compound, system, theory, remark, dissociation energy at 0 K [eV]
gas-phase dissociation InCl2(hmds)⁻ → InCl2⁻ + hmds, hmds: bis(trimethylsilyl)amido, ωB97M-V//ωB97X-D3(BJ), not checked against measurements, 2.03
gas-phase dissociation Sc(NHMe)3⁻ → Sc(NHMe)2 + NHMe⁻, -, ωB97M-V//ωB97X-D3(BJ), not checked against measurements; the ion is at best metastable, 3.62
gas-phase dissociation W(CO)5(CNMe)⁻ (in loosely held pieces) → W(CO)5⁻ + CNMe, CNMe: methyl isocyanide, ωB97M-V//ωB97X-D3(BJ), not checked against measurements, 0.34
the gas-phase dissociation RhCp(vtms)⁻ (rearranged) → Rh(vtms)⁻ + Cp, vtms: vinyltrimethylsilane, ωB97M-V//ωB97X-D3(BJ), not checked against measurements, 3.94
the gas-phase dissociation ZrF2(NMe2)⁺ → ZrF2 + NMe2⁺ (rearranged), -, ωB97M-V//ωB97X-D3(BJ), not checked against measurements; a ground state's spin is unsure, 3.21
the gas-phase dissociation TaCl4(dmae)⁺ → TaCl4 + dmae⁺ (rearranged), dmae: 2-dimethylaminoethoxo, ωB97M-V//ωB97X-D3(BJ), not checked against measurements, 0.22
gas-phase dissociation Co(acac)(CO)⁻ → Co(CO) + acac⁻, acac: acetylacetonato, ωB97M-V//ωB97X-D3(BJ), not checked against measurements; the double hybrid and the other functionals disagree; spin-contaminated, 2.38
gas-phase dissociation S(NMe2)2⁺ → S(NMe2) + NMe2⁺ (rearranged), -, ωB97M-V//ωB97X-D3(BJ), not checked against measurements, 0.58
the gas-phase dissociation WCl5(thf)⁺ → WCl4(thf) + Cl⁺, thf: tetrahydrofuran, ωB97M-V//ωB97X-D3(BJ), not checked against measurements; far from the other functionals, 7.51